| crystal | case | functional | remark | log10 of the first-order rate constant for reaction of the adsorbed species, in s⁻¹, at 250 °C |
|---|---|---|---|---|
| amorphous SiO2 with 4.1 OH per nm² | reaction O-H* + Hf(MeCp)2Me(OMe) → O-Hf(MeCp)2Me* + MeOH (Hf(MeCp)2Me(OMe) = methoxo(methyl)bis(methylcyclopentadienyl)hafnium) at a full inhibitor layer of bis(dimethylamino)dimethylsilane (bound by SiMe2(NMe2)2 + H* → SiC4H12N* + C2H7N; 2.1 per nm²), 1.45 nm² cell, gas at 10 Pa | transition-state theory on optB88-vdW//r2SCAN+rVV10 | not checked against measurements; one patch of a glass that a learned potential made; the slab has a lower form; with estimated vibrations | -6.6 |